Ba2CdCaSe4 (space group P2/m) was studied in r2SCAN+D3(BJ), where its calculated direct gap Eg,dir equals 1.879 eV.

Within PBE0, Ba2MgO3 (space group No. 164) is found to have a calculated direct gap Eg,dir of 4.452 eV.

Within HSE06+D3(BJ), Bi3InS6 (space group No. 160) ((0001) plane strained biaxially by +1.5%) is found to have a calculated direct gap Eg,dir of 1.170 eV, an E(ε) − E(0) of 3.860 meV/atom and a mean biaxial stress (tension positive) of 1.708 GPa.

In the lab, unstrained ZnO (wurtzite, P63mc) shows a band gap of 3.35 eV (300 K, direct). Within DD-r2SCANH, wurtzite zinc oxide ((11-20) plane strained biaxially by -0.8%) is found to have a calculated direct gap Eg,dir of 2.817 eV.

Within GW (G0W0@HSE06), CdSnZn2Te4 (space group No. 82) (uniaxial [001] strain of +1.5%, laterally clamped) is found to have a calculated direct gap Eg,dir of 2.042 eV.

Mg2Zn2SSe3 (space group No. 156) was studied in PBE0, where its calculated direct gap Eg,dir equals 3.317 eV.

Sc2YAlN4 (space group No. 156) (lattice parameters set to Sc2InAlN4 values) was studied in r2SCANh, where its calculated direct gap Eg,dir equals 4.014 eV.

In experiments on MgSiO3 (enstatite, Pbca) at ambient pressure, the band gap is 8.8 eV (300 K, normal-incidence specular reflectance). high-pressure clinoenstatite (magnesium metasilicate) (space group No. 15) (P = 2 GPa) was studied in HSE, where its calculated direct gap Eg,dir equals 6.880 eV.

SnGe (space group F-43m) (at 2 GPa) was studied in HSE (remark: doubtful), where its calculated direct gap Eg,dir equals 0.283 eV.

Within mBJ, HgCd3Se4 (space group No. 215) is found to have a calculated direct gap Eg,dir of 1.363 eV.

Hf2TiS3Se3 (space group No. 146) was studied in HSE, where its calculated direct gap Eg,dir equals 1.567 eV.

Within TASK, SnTiO3 (space group P21/m) (+2.4% biaxial strain in the (010) plane, other dimensions held) is found to have a calculated direct gap Eg,dir of 2.971 eV.